* BN (F-43m), interstitial H next to interstitial H, charge +1, spin 1/2, about C3v symmetry, nucleus: B with 4 N at 1.51 to 1.61 Å and 1 H at 1.57 Å, 1.57 Å from the atom with the most spin, mean of 3 alike: HSE06 (remark: this charge is never the stable one) ¹¹B quadrupolar coupling constant C<sub>Q</sub> -0.71 MHz, asymmetry of the EFG tensor 0.01, N↑ − N↓ in the atom's Voronoi cell 0.007 electrons, spin-up minus spin-down s occupation in the atom's PAW sphere 0.005 electrons, p-projected spin magnetization within the atom's PAW sphere -0.007 electrons